compound & space group & system & theory & remark & result \\
\hline
cubic TaC & Fm-3m, #225 & lanthanum diffusion via vacancies, on Ta's site, paired with a vacancy of Ta & r2SCAN meta-GGA & - & Bader charge on La at the saddle point 1.50 e; local magnetic moment on La in the transition state 0 μB; saddle-point relaxation volume 20.3 Å3; minimum La-C distance at the transition state 2.34 Å \\
excess La atom in non-crystalline Ta50N32O18 & - & relaxed from the largest voids, mean over sites & r2SCAN meta-GGA & a learned potential made the glass & Q_B(La), relaxed site 1.99 e; volume of the Bader basin of La at its resting site 18.1 Å3; local magnetic moment of La in the relaxed position 0 μB; d_NN of La at its relaxed site 2.38 Å \\
RhSi & Pnma & La migration by the vacancy mechanism, on Si's site, paired with a vacancy of Si, axes b < a < c & r2SCAN meta-GGA & - & Bader charge of La in the lowest-energy configuration 1.44 e; m_La, lowest-energy state 0 μB; ground-state relaxation volume 10.0 Å3; minimum La-Rh distance in the ground state 2.63 Å; minimum La-Si distance in the ground state 3.14 Å \\
A-La2O3 & - & germanium–yttrium defect pair (Ge_La–Y_La), charge -3 & r2SCAN meta-GGA & - & Bader atomic charge at a single La site (distance to defect centre: 4.5 Å) 2.07 e; Bader atomic charge at a single La site (distance to defect centre: 4.6 Å) 2.07 e; Bader atomic charge at a single La site (distance to defect centre: 4.9 Å) 2.03 e; Bader atomic charge at a single O site (distance to defect centre: 4.9 Å) -1.42 e; Bader atomic charge at a single La site (distance to defect centre: 5.0 Å) 2.03 e \\